* β-Ga2O3 [C2/m], Be(Ga)-Ge(Ga) associate, charge +1, spin 1/2, on the Ga site with 4 O at a mean 1.84 Å and the Ga site with 4 O at a mean 1.84 Å, about C1 symmetry, nucleus: Ge with 4 O at 1.76 to 1.78 Å, part of the defect, 3.35 Å from the atom with the most spin: r²SCAN on HSE06 geometries quadrupole coupling eQVzz/h of ⁷³Ge -26.6 MHz, net spin on the atom (in its Voronoi cell) 0.000 electrons
* rutile GeO2 [P42/mnm], As(Ge) defect, charge 0, spin 1/2, about D2h symmetry, nucleus: Ge with 6 O at 1.87 to 1.92 Å, 2.9 Å from the atom with the most spin, mean of 2 alike: HSE06 (remark: this charge is never the stable one; the sign means little, as η is near 1) quadrupole coupling eQVzz/h of ⁷³Ge 17.7 MHz, field-gradient asymmetry η 1
* monoclinic ZrO2 [P21/c], Ge(Zr)-Ge(Zr) associate, charge -1, spin 1/2, about C1 symmetry, nucleus: Ge with 5 O at 1.85 to 1.97 Å, part of the defect, 4.15 Å from the atom with the most spin: PBEsol on HSE06 geometries (remark: this charge is never the stable one) quadrupole coupling eQVzz/h of ⁷³Ge -24.4 MHz, net spin on the atom (in its Voronoi cell) 0.002 electrons
* 2H-AlN, Ge(Al)-O(N) associate, charge -1, spin 1/2, about C1 symmetry, nucleus: Ge with 2 N at 1.98 to 2.02 Å, part of the defect and with the most spin: DD-PBE0 on HSE06 geometries (remark: this charge is never the stable one) quadrupole coupling eQVzz/h of ⁷³Ge -46.9 MHz, net spin on the atom (in its Voronoi cell) 0.341 electrons
* hexagonal La2O3 [P-3m1], Ge on La's site next to Ge on La's site, charge -1, spin 1/2, about C1 symmetry, nucleus: Ge with 3 O at 1.93 to 1.97 Å, part of the defect, 4.18 Å from the atom with the most spin: r²SCAN on HSE06 geometries (remark: this charge is never the stable one) quadrupole coupling eQVzz/h of ⁷³Ge 64.4 MHz, net spin on the atom (in its Voronoi cell) 0.000 electrons
* α-Al2O3, Ge(Al)-Si(Al) associate, charge -1, spin 1/2, about C3 symmetry, nucleus: Ge with 3 O at 2.04 Å, part of the defect and with the most spin: HSE06 (remark: this charge is never the stable one) quadrupole coupling eQVzz/h of ⁷³Ge 155 MHz, field-gradient asymmetry η 0.00, net spin on the atom (in its Voronoi cell) 0.558 electrons, net s spin on the atom (in its PAW sphere) 0.004 electrons, net p spin on the atom (in its PAW sphere) 0.398 electrons, net d spin on the atom (in its PAW sphere) 0.004 electrons